Mo(110) surface step *Mo(acac)2 + *H → *Mo(acac) + *Hacac, Hacac: acetylacetone (enol), acac: acetylacetonate
functional: r2SCAN+rVV10//rev-vdW-DF2
remark: the same calculation in rev-vdW-DF2 missed its lab check; a lower path, on which other bonds change too, may exist; only an estimate, as no saddle converged
activation energy relative to the separately adsorbed reactants: 3.37 eV